Computed values

The (103) surface plane of lanthanum thorium sulfide La₂ThS₅ (Pnma, No. 62) was studied in r²SCAN (remark: perhaps lowered by a distortion), where its surface formation energy equals 0.7 J m-2.